Computed values

Calculations on cleavage through a sheet of Zr on Cu sites in the (111) plane of Cu in Fm-3m (4.52 Zr per nm² or 1 per 4 primitive cells of the plane, neutral cell, cut between atomic planes 2.06 Å apart) with PBEsol on rescaled r2SCAN geometries (remark: not checked against measurements) yield a rigid ΔW_sep per Zr atom (doped minus pure crystal) of -0.38 eV, an ideal cleavage strength (rigid separation, estimated at the opening where the r2SCAN stress peaks) of 21.3 GPa and a relative change in peak traction compared with the pure crystal, estimated at the r2SCAN peak opening of -10.1 %.